{"formula": "HgCd2AuO4", "sg": "#12", "xc": "r2SCAN", "magnetic moment [μB per atom]": 0.0}
{"formula": "In2UBr4Cl2", "sg": "C2/m", "xc": "r2SCAN+U", "nearest neighbours (U–Cl) [Å]": 2.59, "nearest neighbours (U–Br) [Å]": 2.81, "nearest neighbours (In–Br) [Å]": 3.16}
{"formula": "NiPdGaAl", "sg": "#99", "xc": "r2SCAN", "field gradient Vzz (Al) [×10²¹ V/m²]": 0.32, "field gradient's asymmetry (Al)": 0.00, "quadrupole coupling size (Al) [MHz]": 1.13, "highest NQR line (Al) [MHz]": 0.340}
{"formula": "Pd5PtZn4", "sg": "#123", "xc": "r2SCAN", "permittivity at 633 nm (ε1)": -8.1, "permittivity at 633 nm (ε2)": 14}
{"formula": "Ti3Nb3Al2", "sg": "#47", "xc": "r2SCAN", "calculated band gap [eV]": 0.0}
{"formula": "Cs2FeBr4", "sg": "#2", "xc": "r2SCAN+U+rVV10", "mean Bader charge (Cs) [e]": 0.85, "mean Bader charge (Fe) [e]": 1.17, "mean Bader charge (Br) [e]": -0.72}
{"formula": "LiBrF6", "sg": "C2/m", "xc": "r2SCAN+rVV10", "mean Bader basin volume (Li) [Å³]": 3.1, "mean Bader basin volume (Br) [Å³]": 9.0, "mean Bader basin volume (F) [Å³]": 14.3}
{"formula": "Gd2Te4SO14", "sg": "P-1", "xc": "HSE06", "calculated band gap [eV]": 4.9}